At the LDA on rescaled PBEsol geometries level, the step along [001] on the (110) surface of MoSi2 (C11b structure, unreconstructed, one layer high, from the vicinal (530) surface with terraces 9.0 Å wide) (remark: the same calculation in r2SCAN+rVV10 missed its lab check) shows a formation energy per step-edge period of 1322 meV and a step energy per unit length of 169.6 meV/Å. At the DFT-PBEsol level, the open [11-2] step on the (111) surface of NiSi2 (fluorite phase, stoichiometric step one trilayer high, modelled on the unreconstructed (132) vicinal surface with 7.6 Å wide terraces capped by a full Si–Ni–Si trilayer, edge termination favoured by PBEsol at midpoint chemical potentials, minimum coordination 5 at Si) (remark: the same calculation in r2SCAN+rVV10 missed its lab check) shows a formation energy per step-edge period of 1208 meV and a step energy per unit length of 182.9 meV/Å. According to r²SCAN+rVV10 on rescaled PBEsol geometries, the [011] step on the (100) surface of NTi (Fm-3m) (unreconstructed single-layer step, vicinal (7 -1 1) surface, terrace width 10.4 Å, most stable edge termination in PBEsol at mid-range chemical potentials, lowest-coordinated atom 3-fold N, excess of 0.5 N atoms per period relative to bulk plus terraces) (remark: this method missed its lab check) has a step energy per repeat unit at the midpoint of the pure-element chemical potential limits of 833 meV, a step formation energy β per unit length (chemical potentials halfway between the elemental limits) of 278.2 meV/Å, a step energy per repeat unit under Ti-rich conditions (Δμ_Ti = 0 relative to elemental Ti) of 1856 meV and a step energy per repeat unit under N-rich conditions (Δμ_N = 0 relative to elemental N) of -190 meV. At the r²SCAN+rVV10 on rescaled PBEsol geometries level, the [1-10] step on the (110) surface of Cu (Fm-3m) (no reconstruction, monolayer-high, from the (3 3 -1) vicinal surface with 5.3 Å wide terraces) (remark: this method missed its lab check) shows a formation energy per step-edge period of 23 meV and a step energy per unit length of 9.1 meV/Å. According to RPBE on rescaled PBEsol geometries, the [0001] step on the (10-10) surface of Ru (P6_3/mmc) (vicinal surface: (6-1-50), unreconstructed, step height: one layer, terrace width: 14.8 Å, terrace termination: short d12, edge termination: 2nd lowest PBEsol energy, min. CN: 5 (Ru)) (remark: the same calculation in r2SCAN+rVV10 missed its lab check) has a formation energy per step-edge period of 907 meV and a step energy per unit length of 211.0 meV/Å. At the RPBE on rescaled PBEsol geometries level, the [1-11] step on the (110) surface of Mo (Im-3m) (no reconstruction, monolayer-high, from the (6 5 -1) vicinal surface with 14.1 Å wide terraces) (remark: the same calculation in r2SCAN+rVV10 missed its lab check) shows a formation energy per step-edge period of 388 meV and a step energy per unit length of 141.3 meV/Å. At the RPBE on rescaled PBEsol geometries level, a step running parallel to [011] on Al-terminated (100) terraces of AlNi (Pm-3m) (unreconstructed, one layer high, from the vicinal (2 -1 1) surface with terraces 4.0 Å wide, second lowest-energy edge termination in PBEsol at midway chemical potentials, whose least coordinated atom is Ni with 8 neighbours, with 1 fewer Al atom per period than the crystal and its terraces would have) (remark: the same calculation in r2SCAN+rVV10 missed its lab check) shows a step energy per repeat unit at the midpoint of the pure-element chemical potential limits of 277 meV, a step formation energy β per unit length (chemical potentials halfway between the elemental limits) of 67.1 meV/Å, a step energy per repeat unit under Ni-rich conditions (Δμ_Ni = 0 relative to elemental Ni) of -368 meV and a step energy per repeat unit under Al-rich conditions (Δμ_Al = 0 relative to elemental Al) of 921 meV. According to r²SCAN+rVV10 on rescaled PBEsol geometries, the step along [011] on the Al-ended (100) surface of RuAl (Pm-3m) (unreconstructed, one layer high, from the vicinal (3 -1 1) surface with terraces 6.3 Å wide, third lowest-energy edge termination in PBEsol at midway chemical potentials, whose least coordinated atom is Al with 7 neighbours, with 1 fewer Al atom per period than the crystal and its terraces would have) (remark: this method missed its lab check; run without spin, though a magnetic state lies lower) has a step energy per repeat unit at the midpoint of the pure-element chemical potential limits of 2451 meV, a step formation energy β per unit length (chemical potentials halfway between the elemental limits) of 581.6 meV/Å, a step energy per repeat unit under Ru-rich conditions (Δμ_Ru = 0 relative to elemental Ru) of 1751 meV and a step energy per repeat unit under Al-rich conditions (Δμ_Al = 0 relative to elemental Al) of 3152 meV. According to DFT-PBEsol, the open [11-2] step on the (111) surface of CoSi2 (fluorite-type, no reconstruction, one-trilayer-high step from the (153) vicinal surface, 5.6 Å wide terraces with full Si-Co-Si termination, edge termination ranked third in stability by PBEsol at the midpoint of the chemical potential range, minimum coordination number 4 (on Co), Si-deficient by 1 atom per period with respect to the crystal and its terraces) (remark: the same calculation in r2SCAN+rVV10 missed its lab check) has a step energy per repeat unit at the midpoint of the pure-element chemical potential limits of 2258 meV, a step formation energy β per unit length (chemical potentials halfway between the elemental limits) of 347.0 meV/Å, a step energy per repeat unit under Co-rich conditions (Δμ_Co = 0 relative to elemental Co) of 1820 meV and a step energy per repeat unit under Si-rich conditions (Δμ_Si = 0 relative to elemental Si) of 2696 meV. According to r²SCAN+rVV10 on rescaled PBEsol geometries, the B step (close-packed, with a triangular microfacet) on the (111) surface of Al3Sc (L12 structure, unreconstructed, one layer high, from the vicinal (221) surface with terraces 8.3 Å wide, lowest-energy edge termination in PBEsol at midway chemical potentials, whose least coordinated atom is Sc with 7 neighbours, with 0.33 more Sc atoms per period than the crystal and its terraces would have) (remark: this method missed its lab check) has a step energy per repeat unit at the midpoint of the pure-element chemical potential limits of 603 meV, a step formation energy β per unit length (chemical potentials halfway between the elemental limits) of 104.5 meV/Å, a step energy per repeat unit under Al-rich conditions (Δμ_Al = 0 relative to elemental Al) of 928 meV and a step energy per repeat unit under Sc-rich conditions (Δμ_Sc = 0 relative to elemental Sc) of 277 meV. At the DFT-PBEsol level, the step along [010] on the (100) surface of Ir (Fm-3m) (unreconstructed, one layer high, from the vicinal (701) surface with terraces 13.4 Å wide) (remark: the same calculation in r2SCAN+rVV10 missed its lab check) shows a formation energy per step-edge period of 535 meV and a step energy per unit length of 139.5 meV/Å.